At the DFT-r2SCAN level, H_i near the nitrided SiO₂/4H-SiC(112̄0) interface (0.2 Å into the 4H-SiC from interface 1, bonded to 1 N at charge +1, bonded to 1 Si at charge -1) (remark: one site in one model; one charge is only metastable; the same calculation in HSE06 missed its lab check) shows a thermodynamic charge-state transition energy (+1/0) measured from the valence band top of 4H-SiC of 3.51 eV.